Calculated properties

Li2CdSnSe4 (space group #121) was studied in HSE, where its density equals 4.448 g/cc, its mean NN distance equals 2.556 angstrom, its a-axis length equals 5.927 angstrom, its c equals 11.92 angstrom and its mean separation ⟨d⟩ between selenium and its 4 closest neighbors equals 2.573 angstrom. Experimentally, Li2CdSnSe4 (orthorhombic) has a density of 4.511 g/cm³ (calculated from X-ray cell).
Within r²SCAN, PdTe (space group #63) is found to have a density of 8.366 g/cc, a mean NN distance of 2.700 angstrom, an a-axis length of 5.140 angstrom, a lattice parameter b of 7.410 angstrom, a c of 4.878 angstrom and a ⟨d⟩ from the Pd site to its 6 NNs of 2.754 angstrom. When PdTe (kotulskite, nickeline type, P63/mmc) is measured, the density is 9.18 g/cm³.
Cs3KCu3Ag (space group #25) was studied in r²SCAN, where its density equals 4.031 g/cc, its mean NN distance equals 2.948 angstrom, its a-axis length equals 4.771 angstrom, its lattice parameter b equals 5.457 angstrom, its mean separation ⟨d⟩ between cesium and its 2 closest neighbors equals 3.495 angstrom and its mean separation ⟨d⟩ between potassium and its 2 closest neighbors equals 3.212 angstrom.
VCo2Zn (space group #139) was studied in r²SCAN, where its density equals 8.468 g/cc, its mean NN distance equals 2.461 angstrom and its mean separation ⟨d⟩ between zinc and its 8 closest neighbors equals 2.462 angstrom.